First-principles data

Calculations on Ti3Pt3Ge2Si in P3m1 with DFT-PBEsol yield an elastic Debye temperature θ_D of 340.2 K.

Calculations on CsMgBeI5 in No. 1 with DFT-PBEsol yield an elastic Debye temperature θ_D of 88.70 K.

With DFT-PBEsol, we obtain for NaCdP in P63/mmc an elastic Debye temperature θ_D of 258.3 K.

Calculations on Ca2RuIrGaSi in No. 25 with DFT-PBEsol yield an elastic Debye temperature θ_D of 309.2 K.